monoclinic GaAl3As2PBi [Cm, #8] by r2SCAN → formation energy -0.39 eV/atom
tetragonal Ti-Nb-Mo compound TiNb2Mo5 [I4/mmm, #139] by r2SCAN → formation energy -0.11 eV/atom
tetragonal cadmium mercury zinc sulfide (CdHg2ZnS4) [I-42m, #121] by r²SCAN+SOC (remark: doubtful: it includes the strain energy of another functional's geometry) → formation energy -0.57 eV/atom
monoclinic V-W compound V9W2 [C2/m, #12] by PET-OMat-S (machine-learned potential) → formation energy -0.03 eV/atom
trigonal Zr3SiS8 [P-3m1, #164] by LDA (remark: doubtful: it includes the strain energy of another functional's geometry) → formation energy -1.36 eV/atom
orthorhombic calcium platinum germanide (Ca2Pt2Ge) [Fdd2, #43] by HSE06 (remark: doubtful: it includes the strain energy of another functional's geometry) → formation energy -1.03 eV/atom
trigonal potassium lithium lutetium antimonide (KLi2LuSb2) [P-3m1, #164] by rMS-RPBEl (remark: doubtful: it includes the strain energy of another functional's geometry) → formation energy -0.70 eV/atom
rhombohedral Ir-Co-Al compound Ir2CoAl4 [R-3m, #166] by HSE06 (remark: doubtful: it includes the strain energy of another functional's geometry) → formation energy -0.80 eV/atom
tetragonal Ti-Ru-Pt-Al compound TiRu2Pt2Al3 [P4mm, #99] by PET-OMat-S (machine-learned potential) → formation energy -0.87 eV/atom
rhombohedral Co-Ag-Cu compound Co2Ag3Cu3 [R-3m, #166] by PET-OMat-S (machine-learned potential) → formation energy 0.25 eV/atom
Li2RuBr6 [P-31m] by r²SCAN+D3(BJ) → formation energy -1.16 eV/atom
hexagonal calcium nickel antimonide (Ca6NiSb2) [P-62m, #189] by LDA (remark: doubtful: it includes the strain energy of another functional's geometry) → formation energy -0.61 eV/atom
monoclinic Au-Ag-In compound Au6AgIn3 [P21/m, #11] by rev-vdW-DF2 (remark: doubtful: it includes the strain energy of another functional's geometry) → formation energy -0.11 eV/atom
rhombohedral BiCuSeTe [R-3m, #166], atomically thin sheet, 1 layer by r²SCAN+rVV10 (remark: doubtful: it includes the strain energy of another functional's geometry) → formation energy -0.18 eV/atom
Ta7NbAu4 [I4mm] by PET-MAD-S 1.6 (machine-learned potential) → formation energy -0.13 eV/atom
hexagonal Sc6Sb2P [P-62m, #189] by LDA → formation energy -0.96 eV/atom
hexagonal zirconium tantalum nickel germanide (Zr3Ta3NiGe2) [P-62m, #189] by LDA (remark: doubtful: it includes the strain energy of another functional's geometry) → formation energy -0.35 eV/atom
TiNbMoAl2 [P-1] by PET-OMAD-S (machine-learned potential) → formation energy -0.24 eV/atom
cubic Ti-Bi compound TiBi [P213, #198] by r2SCAN → formation energy -0.17 eV/atom
tetragonal Rh-Ni compound RhNi4 [I4/m, #87] by r2SCAN → formation energy 0.00 eV/atom
monoclinic Ag-Sn compound Ag5Sn [C2/m, #12] by PBEsol → formation energy -0.03 eV/atom
V5Al [Cmmm] by PBEsol → formation energy -0.10 eV/atom
Mg2Pd2Ga3 [C2/m] by r²SCAN+SOC → formation energy -0.54 eV/atom
RhCu5 [C2/m] by GAM (remark: doubtful: it includes the strain energy of another functional's geometry) → formation energy 0.04 eV/atom